Computed values

Within rev-vdW-DF2, V4SeTe7 (P3m1) is found to have a mass density of 6.652 g/cm^3, a nearest-neighbor distance averaged over all atoms of 2.668 Å, an a of 3.556 Å, a unit cell dimension c of 26.80 Å and a mean V-site bond distance (CN = 6) of 2.678 Å.
Within PET-OMat-S+D3(BJ) (machine-learned potential), Al2NP (R3m) (+2% biaxial strain in the (0001) plane) (remark: without LO-TO splitting) is found to have a highest optical phonon frequency at Γ of 643 cm⁻¹.
Al2SeS (P3m1) (P3m1 order with 33% unlike pairs) was studied in PET-MAD-S 1.6+D3(BJ) (machine-learned potential), where its atomic volume equals 23.3 Å³/atom.
CaAl2Si2 (P-3m1) (+1% biaxial strain in the (0001) plane) was studied in SevenNet-0 (machine-learned potential) (remark: without LO-TO splitting), where its highest optical phonon frequency at Γ equals 338 cm⁻¹.
Sb2CS (R3m) was studied in GGA-PBEsol, where its near-Fermi-level density of states (DOS, window half-width ≈ 0.2 eV) equals 0.287 states/eV per atom and its average Fermi velocity equals 7.724 10⁵ m/s.
Within PET-MAD-S 1.6 (machine-learned potential), InGaAlAs3 (P3m1) is found to have a G_VRH of 34.31 GPa, a VRH Young's modulus of 86.83 GPa, an elastic constant C11 of 111.6 GPa, an elastic constant C12 of 39.03 GPa, an elastic constant C13 of 31.45 GPa and an elastic constant C33 of 128.2 GPa.
PbRuO3 (Pm-3m) was studied in GGA-PBE, where its near-Fermi-level density of states (DOS, window half-width ≈ 0.2 eV) equals 0.528 states/eV per atom, its degree of spin polarisation around E_F equals -8.53 % and its maximum site-projected spin moment equals 0.801 Bohr magnetons.
SrLaCuO4 (Cmmm) was studied in MACE-MPA-0 (machine-learned potential), where its ΔH_f equals -2.39 eV per atom.